| Compound | Case | Method | Remark | Ratio of the proton's diffusivity to the deuteron's (at 100 °C) | Ratio of the proton's diffusivity to the deuteron's (at 200 °C) | Ratio of the proton's diffusivity to the deuteron's (at 300 °C) | Ratio of the proton's diffusivity to the deuteron's (at 400 °C) |
|---|---|---|---|---|---|---|---|
| H_i in a-In-Ge-O (In:Ge = 5:1) | realization no. 6 of the 155-atom cell | r2SCAN + transition-state theory | a learned potential made the glass; not checked against measurements | 2.7 | 2.1 | 1.8 | 1.7 |
| H_i in a-In-Hf-O (In:Hf = 5:1) | realization no. 5 of the 155-atom cell | r2SCAN + transition-state theory | a learned potential made the glass; not checked against measurements | 2.1 | 2.0 | 1.8 | 1.7 |